DFT results

α-cristobalite SiO2(101) surface with 4.9 single silanol groups per nm², band of the torsion of OH bonded to Si (mixed with the torsion of OH bonded to Ge; one mode per cell) at the reacting site before the step Ge-O-H* + Hf(NMe2)4 → Ge-O-Hf(NMe2)3* + HNMe2 (earlier: GeCl4 binds at O-H and loses Cl as HCl, then H2O replaces the grafted group's Cl with OH, releasing HCl (three times)), 1.6 nm² cell
functional: r²SCAN+rVV10
remark: such values missed their lab check in r2SCAN+rVV10; less sure, as it couples to atoms that were held
wave number (harmonic): 515 cm⁻¹
ν̃_harm with H replaced by ²H: 386 cm⁻¹

monoclinic HfO2, (Y_Hf–C_O) defect complex, charge +2, at a 3-fold site of O, C1 symmetry, local vibrational mode: the 2nd highest of 2, mainly a stretch of O-C
functional: RPBE at r²SCAN's lattice
remark: its lab check passed, but had no case like this
wave number within the harmonic approximation: 898 cm⁻¹

uncovered (0001) face of ruthenium, band of the C-H stretch of CH3 bonded to N (the 3rd highest in wavenumber of 3 such; one mode per cell) at the reacting site after the step SiMe3* → SiMe2* + Me* (earlier: SiMe3(NMe2) dissociates at its bond to NMe2), 1.0 nm² cell
functional: rev-vdW-DF2
remark: such values missed their lab check in r2SCAN+rVV10; the product may have lower forms
wave number (harmonic): 2703 cm⁻¹

otherwise H-covered Si(001)-2×1 whose top layer is Ge, band of the antisymmetric Ge-Si stretch of SiH2 bonded to two Ge (one mode per cell) at the reacting site before the step SiH2* → Si* + H2(g) (bridging the two atoms of one dimer (Ge and Ge)), 2.4 nm² cell
functional: r²SCAN+rVV10
remark: less sure, as it couples to atoms that were held
wave number (harmonic): 329 cm⁻¹
ν̃_harm with H replaced by ²H: 319 cm⁻¹

GaN, (F_i–B_Ga) defect complex, charge 0, C1 but nearly Cs symmetry, local vibrational mode: the 7th highest of 7, in a phonon gap
functional: r²SCAN
remark: its lab check passed, but had no case like this
wave number within the harmonic approximation: 374 cm⁻¹
harmonic wavenumber ν̃ after ¹¹B → ¹⁰B isotope substitution of the defect boron atom: 375 cm⁻¹
ν̃_harm (¹⁴N → ¹⁵N at an N 2.00 Å from the defect F): 370 cm⁻¹

β-Si3N4(0001) with 6.0 NH2 and 6.0 NH per nm², band of the rock of NH2 bonded to Si (3 modes per cell) at the reacting site before the step N-H* + Si(nPr)Cl3 → N-Si(nPr)Cl2* + HCl, 1.5 nm² cell
functional: GGA-PBEsol
remark: such values missed their lab check in r2SCAN+rVV10
intensity-weighted mean harmonic frequency: 874 cm⁻¹

uncovered (110) face of molybdenum, band of the symmetric stretch of H bonded to Mo and Si (mixed with the antisymmetric stretch of H bonded to Mo and Si; one mode per cell) at the reacting site before the step SiH2* → SiH* + H* (earlier: SiH4 dissociates at its bond to H, then the fragment gives H to the face), 1.1 nm² cell
functional: rev-vdW-DF2
remark: such values missed their lab check in r2SCAN+rVV10
wave number (harmonic): 1518 cm⁻¹

cubic Y2O3 (Ia-3, No. 206), (Ge_Y–Al_Y) defect complex, charge +1, C1 symmetry, local vibrational mode: the only one found about its light atoms, mostly of atoms other than the defect's Al
functional: PBEsol at r²SCAN's lattice
remark: its lab check passed, but had no case like this; may lie within the host's longitudinal optical band
wave number within the harmonic approximation: 606 cm⁻¹